Calculated properties

Calculations on BaMgPt (Pnma, #62) with DFT-r2SCAN yield a ratio of absorption cross-section to particle volume for a small sphere suspended in water at wavelengths of 400 to 700 nm of 26 μm²/μm³ and a ratio of absorption cross-section to particle volume for a small sphere suspended in water at wavelengths of 700 to 1350 nm of 5.7 μm²/μm³.